Computed values

Formula, Symmetry, Case, Functional, Remark, Formation energy E_f [eV]
ordered GaP₀.₃₇₅As₀.₂₅Sb₀.₃₇₅, "P3m1, no. 156", "neutral antimony antisite on the phosphorus site (site 3 of 3), 48-atom cell, chemical potentials of the pure elements", BLYP, doubtful: it includes the strain energy of another functional's geometry, 1.02
Mo₂TiWSe₈, "Imm2, no. 44", "neutral molybdenum antisite on the selenium site (site 4 of 4), 24-atom cell, chemical potentials of the pure elements", rVV10, -, 3.43
In4Al3PAs6, R3m, "neutral Al-on-As antisite (site 3 of 6), 42-atom cell, from the pure elements", r2SCAN, -, 2.98
Al₇Cu, "P1, no. 1", "neutral carbon in an interstitial position, 32-atom host supercell, Cu-rich regime", PBEsol, -, 1.24
WNbS₄, "P1, no. 1", "neutral vacant niobium site, 36-atom cell, chemical potentials of the pure elements", r2SCAN, doubtful: it includes the strain energy of another functional's geometry, 7.10
Al6P3AsSb2, Pm, "neutral P-on-Al antisite (site 5 of 6), 24-atom cell, from the pure elements", r2SCAN, -, 2.92
ordered PbSe₀.₇₅Te₀.₂₅, "I4/mmm, no. 139", "neutral lead antisite on the selenium site (site 2 of 2), 40-atom cell, chemical potentials of the pure elements", r2SCAN, doubtful, 2.78
In₄Pd₃Pt, "R3, no. 146", "neutral native palladium interstitial, 32-atom cell, chemical potentials of the pure elements", HSE06, doubtful: it includes the strain energy of another functional's geometry, 1.96
Sb₄Te₂S, "R-3m, no. 166", "neutral vacant sulfur site, 28-atom cell, chemical potentials of the pure elements", r2SCAN+D3(BJ), -, 1.99
ordered Hf₀.₅Zr₀.₅C, "P-3m1, no. 164", "neutral vacant carbon site (next to 6 Zr), 36-atom cell, chemical potentials of the pure elements", r2SCAN-L, doubtful: it includes the strain energy of another functional's geometry, 1.18
Zn₃CdMg₃O₇, "Cm, no. 8", "neutral vacant magnesium site (site 1 of 3), 28-atom cell, chemical potentials of the pure elements", r2SCAN, -, 8.68
LaTi2AlO6, Pmc21, "neutral O vacancy (site 3 of 4), 40-atom cell, from the pure elements", HSE06, doubtful: it includes the strain energy of another functional's geometry, 5.56
Zn₃PdBa₄, "Pmm2, no. 25", "neutral vacant palladium site, 32-atom cell, chemical potentials of the pure elements", PBEsol, -, 1.46
ScYAs₂O₈, "I-4m2, no. 119", "neutral yttrium antisite on the scandium site, 48-atom cell, chemical potentials of the pure elements", HSE06, -, -0.98
barium indate, "Pmm2, no. 25", "neutral vacant oxygen site (site 2 of 4), 36-atom cell, chemical potentials of the pure elements", SevenNet-l3i5 (machine-learned potential), -, 2.84
ordered Cs₀.₅K₀.₅MgSb, "P4mm, no. 99", "neutral copper in an interstitial position, 24-atom cell, chemical potentials of the pure elements", PBEsol+D3(BJ), doubtful: it includes the strain energy of another functional's geometry, 2.40
strontium hafnate, "R-3c, no. 167", "neutral strontium antisite on the hafnium site, 40-atom cell, chemical potentials of the pure elements", PET-OMat-S (machine-learned potential), -, 8.75
Sr2CoGe2O7, P-421m, "neutral O vacancy (next to 2 Ge), 48-atom cell, from the pure elements", r2SCAN, -, 3.74
InAgMg₃, "Pm-3m, no. 221", "neutral silver antisite on the indium site, 30-atom cell, chemical potentials of the pure elements", TM, doubtful: it includes the strain energy of another functional's geometry, -0.14
VTi₂Hf₂N₅, "R-3m, no. 166", "neutral hafnium antisite on the titanium site, 40-atom cell, chemical potentials of the pure elements", PBEsol, -, -0.08
ordered Cd₀.₁₂₅Hg₀.₈₇₅S₀.₃₇₅Te₀.₆₂₅, "P1, no. 1", "neutral vacant sulfur site (site 2 of 3), 32-atom cell, chemical potentials of the pure elements", r2SCAN, -, 0.96
Al₄Ni₂CoIr, "I4mm, no. 107", "neutral vacant nickel site (14-fold site), 32-atom cell, chemical potentials of the pure elements", HSE06, doubtful: it includes the strain energy of another functional's geometry, -1.43
Al₂Ti₆N, "Fm-3m, no. 225", "neutral vacant titanium site, 36-atom cell, chemical potentials of the pure elements", r2SCAN+D3(BJ)-ATM, -, 2.64
PdSrP, "P-6m2, no. 187", "neutral native palladium interstitial, 24-atom cell, chemical potentials of the pure elements", SCAN+rVV10, doubtful: it includes the strain energy of another functional's geometry, 0.81
Sc2HfTaC4, P2/m, "neutral Sc-on-Hf antisite, 32-atom cell, from the pure elements", PET-MAD-S 1.6 (machine-learned potential), -, 1.57
NiCo, "Pmmn, no. 59", "neutral vacant cobalt site (next to 4 Co and 8 Ni), 24-atom host supercell, Ni-rich regime", PBEsol, -, 1.82
Nb₂ScBa₃O₉, "P-3m1, no. 164", "neutral scandium antisite on the niobium site, 45-atom cell, chemical potentials of the pure elements", r2SCAN+SOC, -, -2.88
LaRhPdGa2, P4/nmm, "neutral Pd-on-Rh antisite, 30-atom cell, from the pure elements", r2SCAN, -, 0.22
YCuIn5, P4/mmm, "neutral Y interstitial, 28-atom cell, from the pure elements", r2SCAN, -, -0.63
Ni₄PdW, "F-43m, no. 216", "neutral vacant tungsten site, 24-atom cell, chemical potentials of the pure elements", r2SCAN+rVV10, -, 3.10
CuIrO₄, "I4₁md, no. 109", "neutral vacant oxygen site (next to 1 Cu and 2 Ir), 24-atom cell, chemical potentials of the pure elements", HSE06, doubtful: it includes the strain energy of another functional's geometry, 2.18
Ca2Pt2GaSn3, Cm, "neutral Ga vacancy, 32-atom cell, from the pure elements", PET-MAD-S 1.6 (machine-learned potential), -, 1.12